clean (-111) face of HfO2 in the monoclinic phase, Se atom (in HSe; bonded to H, and to 2 Hf of the surface) of reacted H2Se (split into HSe (on Hf) and H (on O)), coverage = 0.76/nm2 by r²SCAN ΔSCF on r²SCAN+rVV10 geometries (remark: not checked against measurements; other products may be lower) → EB(Se 3d5/2) − EB(Se 3d5/2 of Se bonded to 2 H in gas-phase H2Se) -2.97 eV, Se 3d5/2 XPS shift due to initial-state effects, relative to Se with 2 bonded H neighbors in H2Se vapor -0.63 eV, final-state component ΔE_final of the Se 3d5/2 shift from Se bonded to 2 H in H2Se gas -2.34 eV